{"formula": "an N vacancy with added H near the interface of SiO2 on the polar faces of Al0.25Ga0.75N", "case": "1.3 Å into the Al0.25Ga0.75N from interface 1, the metal face, (0001), of Al0.25Ga0.75N against SiO2", "xc": "HSE06", "remark": "one site in one model; its depth differs with its charge", "integrated spin density in charge state -2 [μ_B]": 0.00, "nearest-neighbour distance of the H atom (H–Al), q = -2 [Å]": 1.540, "IAO partial charge on H (charge state -2) [e]": -0.16}
{"formula": "RhAl", "sg": "Pm-3m", "case": "vacancy-assisted titanium migration, Rh-site substitutional–vacancy pair, vacancy also on the Rh site", "xc": "r2SCAN", "remark": "not checked against measurements; an upper bound; activation energies built on it missed their lab check", "E_m (3D) [eV]": 3.66, "energy of the highest solute–vacancy exchange transition state above the lowest-energy solute–vacancy pair [eV]": 2.50}